Formula	Space group	Functional	Remark	Result
monoclinic Li4MnFe3O8	C2/m, No. 12	r2SCAN+U	Some of its fitted couplings may be false, so none of these values can be relied on	mean Mn spin moment together with the spin it induces in its surroundings 4 μ_B
Ba5Sm8Mn4O21	I4/m	r2SCAN+U	-	mean Mn spin moment together with the spin it induces in its surroundings 5 μ_B
tetragonal Cu2NiO4	I4_1/a, No. 88	r2SCAN+U	-	mean Ni spin moment together with the spin it induces in its surroundings 2 μ_B
monoclinic Y2CoPtO6	P2_1/c, No. 14	r2SCAN+U	-	mean Co spin moment together with the spin it induces in its surroundings 3 μ_B
MnInAlSe4	I-4	r2SCAN+rVV10	-	mean Mn spin moment together with the spin it induces in its surroundings 5 μ_B
InRhSbO6	P-31c	r²SCAN	-	mean Rh spin moment together with the spin it induces in its surroundings 1 μ_B
double perovskite Ca2NiWO6	-	r2SCAN+U	-	mean Ni spin moment together with the spin it induces in its surroundings 2 μ_B
monoclinic Sr2MnTaO6	P2_1/c, No. 14	r2SCAN+U	-	mean Mn spin moment together with the spin it induces in its surroundings 4 μ_B